Calculated properties

Calculations on CdZnSe2 (P-4m2, #115) (at 6 GPa) with PBEsol yield a lowest zone-centre optic mode frequency (negative when imaginary) of 36.26 1/cm, a lattice thermal conductivity (κxx + κyy + κzz)/3 at 300 K of 3.631 W/(m K), a κL perpendicular to c at 300 K of 3.879 W/(m K), a lattice contribution to the c-axis thermal conductivity at 300 K of 3.134 W/(m K) and an average lattice thermal conductivity of the isotopically pure crystal at 300 K of 3.684 W/(m K).
With PET-OMAD-S (machine-learned potential), we obtain for In3GaSb4 (P-43m, #215) a volume per atom of 33.0 Å^3/atom.